Computed values

When the (001) facet of TlBiAs2O8 (I-4) is calculated with r²SCAN+rVV10, the semilocal ionization energy is 7.79 eV and the χ (semilocal DFT) is 5.92 eV. We ran r²SCAN+rVV10 on the (001) facet of alpha-V2Pb3O8 and found that its semilocal ionization energy is 5.77 eV and its χ (semilocal DFT) is 2.64 eV. When the (101) facet of chalcopyrite AlCuS2 (I-42d) is calculated with r²SCAN, the semilocal ionization energy is 5.58 eV and the χ (semilocal DFT) is 3.33 eV. We ran r²SCAN+rVV10 on the (001) facet of AlTlSi2P4 (P-42m) and found that its semilocal ionization energy is 3.98 eV and its χ (semilocal DFT) is 3.10 eV. We ran r²SCAN+rVV10 on the (100) facet of HfPbO4 (Cmmm) and found that its semilocal ionization energy is 7.72 eV and its χ (semilocal DFT) is 6.21 eV. We ran r²SCAN+rVV10 on the (111) facet of InYF6 (Amm2) (against: GaAs) and found that its semilocal ionization energy is 9.99 eV and its χ (semilocal DFT) is 5.01 eV. When the (100) facet of kesterite-type ZnCu2GeS4 is calculated with r²SCAN+rVV10, the semilocal ionization energy is 5.96 eV and the χ (semilocal DFT) is 4.72 eV. When the (100) facet of PtS6Cl2 (P2_1/c) is calculated with r²SCAN+rVV10, the semilocal ionization energy is 6.59 eV and the χ (semilocal DFT) is 4.68 eV. We ran r²SCAN+rVV10 on the (010) facet of Al3Be2As3I4 (C222_1) and found that its semilocal ionization energy is 5.35 eV and its χ (semilocal DFT) is 3.09 eV. When the (10-14) surface of Pb3TiO6 (R3) is calculated with r²SCAN+rVV10, the semilocal ionization energy is 6.24 eV and the χ (semilocal DFT) is 4.54 eV. When the (10-10) surface of SrMgOsO6 (P-31c) is calculated with r²SCAN+rVV10, the semilocal ionization energy is 6.10 eV and the χ (semilocal DFT) is 4.63 eV. We ran r²SCAN+rVV10 on the (110) facet of CrUO9S (P-1) and found that its semilocal ionization energy is 8.88 eV and its χ (semilocal DFT) is 6.50 eV. We ran r²SCAN+rVV10 on the (010) facet of Al3AsSe3 (Cm) and found that its semilocal ionization energy is 5.46 eV and its χ (semilocal DFT) is 3.97 eV. We ran r²SCAN+rVV10 on the (101) surface of ScInSeBr2 (Pnma) and found that its semilocal ionization energy is 5.94 eV and its χ (semilocal DFT) is 4.24 eV.